First-principles data

According to hybrid DFT (HSE06), a neutral Ag-on-Y antisite in Y3Pd3Ag2 (P63/mcm) (32-atom cell, from the pure elements) (remark: doubtful: it includes the strain energy of another functional's geometry) has an E_form of 1.4 eV.
At the OFR2 level, Au at the Cu position in Ag3Cu (P4/nmm) (Au doping level: 12.5%) shows an electronic density of states near the Fermi level (within about 0.4 eV) of 0.297 states/eV per atom.
According to DFT (r2SCAN), As substituting for P in IrPTe (Pbca) (1 in 8) has a substitution energy E_sub of 0.3 eV.
According to DFT-PBEsol, N substituting for S in SrTlSCl (R3m) (1 in 7) (remark: doubtful: differences from other cells or methods may come from unequal k-meshes, smearings or other settings) has a highest spin moment of any atom of 0.827 μB.